Simulation summary

SrMn2Sb2 (strontium manganese antimonide) (I4/mmm), at a pressure of 0.5 GPa; GGA-PBEsol; density of states within about 0.2 eV of the Fermi level: 0.233 states/eV per atom; largest spin moment on one atom: 3.477 μB